Computed values

Formula	System	Functional	Remark	Etch product desorption energy [eV]
bare Cr2O3(01-12)	reaction Cr(CH3COO)3* + 3 H* (on O) → Cr vacancy holding 3 H + Cr(CH3COO)3(g) at a top Cr atom (originally bonded to 5 O), 1.32 nm² cell	rev-vdW-DF2//r2SCAN+rVV10	not checked against measurements; a state may be metastable; the last uptake includes an O atom's return to its site	5.15